With r2SCAN, we obtain for Ti2Ge3Si (space group Pmma) a volumetric expansion from zero-point vibrations relative to the static lattice of 0.55 % of volume, a V(300 K) of 15.79 Å³/atom, a density at 300 K of 5.99 g/cm^3, a static bulk modulus B0 of 116 GPa, a bulk modulus at 0 K of 114 GPa and a bulk modulus at 300 K of 111 GPa.
Calculations on famatinite-type Cu3AsSe4 with r2SCAN yield a volumetric expansion from zero-point vibrations relative to the static lattice of 0.49 % of volume, a V(300 K) of 21.64 Å³/atom, a density at 300 K of 5.58 g/cm^3, a static bulk modulus B0 of 68 GPa, a bulk modulus at 0 K of 66 GPa and a bulk modulus at 300 K of 65 GPa. When it is measured, the density is 5.74 g/cm³ (298 K, pycnometric).